DFT results

When Ga2Pt3Zn3 (space group Pm) is calculated with PET-OMat-S (machine-learned potential), the V/N is 15.2 Å3/atom.
We ran r²SCAN on O8SiSnZn4 (space group F-43m) (+1.2% shear strain between [110] and [001]) and found that its strain energy E_s is 0.347 meV per atom and its τ_shear is 0.868 GPa.
We ran MACE-MPA-0 (machine-learned potential) on AlAs2Ga2P (space group P3m1) (+1% biaxial strain in the (0001) plane, other dimensions held) and found that its strain energy E_s is 2.560 meV per atom and its mean in-plane normal stress in the tension-positive convention is 1.773 GPa.
We ran MACE-MPA-0 (machine-learned potential) on TaNb5N6 (space group C2/m) and found that its polycrystalline shear modulus in the Voigt-Reuss-Hill approximation is 159.6 GPa and its Young's modulus E in the Hill approximation is 422.3 GPa.
When In6P5As (space group Pm) (+3% biaxial strain in the (001) plane, other dimensions held) is calculated with GGA-PBEsol (remark: doubtful: the gap is so narrow that the bands may be crossed or inverted), the calculated E_g^dir is 0.099 eV.
We ran PET-OMAD-S (machine-learned potential) on Ge5Pb4Sn (space group I-4) (remark: without LO-TO splitting) and found that its highest Γ-point phonon frequency is 203 cm^-1.
We ran PBE+D3(BJ) on MoNbS4 (space group P-3m1) (+1.6% biaxial strain in the (0001) plane, other dimensions held) (remark: doubtful: the average over energy may be far from the value at the Fermi level itself, and can even change the other way) and found that its D(E) averaged from about 0.4 eV below to about 0.4 eV above E_F is 0.356 states/eV per atom.
We ran DFT-LDA on Ba2SrCaTi4O12 (space group I4/mmm) (+1% biaxial strain in the (110) plane) and found that its strain energy E_s is 2.619 meV per atom and its mean in-plane normal stress in the tension-positive convention is 3.597 GPa.